Q: What does ωB97M-V//ωB97X-D3(BJ) give for gas-phase fragmentation of the RuOBr$_2$⁻ anion to RuBr$_2$⁻ and atomic oxygen (remark: not checked against measurements; unsure, as CCSD(T) disagrees)?
A: The energy change on dissociation at 0 K is 4.37 eV.